DFT results

zinc-blende GaAs in F-43m, Zn on Ga's site next to a vacancy of As, charge +1, spin 1/2, about Cs symmetry by DD-PBE0 on HSE06 geometries (remark: this charge is never the stable one) -> net spin on all the As atoms 0.27 electrons, net spin on all the Ga atoms 0.68 electrons, net spin on all the Zn atoms 0.05 electrons
wurtzite GaN in P63mc, As on N's site next to Mn on Ga's site, charge +2, spin 1, about C3v symmetry by r2SCAN on HSE06 geometries -> net spin on all the As atoms -0.08 electrons, net spin on all the Ga atoms 0.10 electrons, net spin on all the Mn atoms 2.13 electrons, net spin on all the N atoms -0.15 electrons
argutite (GeO2), Ge-site As, charge 0, spin 1/2, about D2h symmetry by PBEsol on HSE06 geometries (remark: this charge is never the stable one) -> net spin on all the As atoms 0.23 electrons, net spin on all the Ge atoms 0.14 electrons, net spin on all the O atoms 0.63 electrons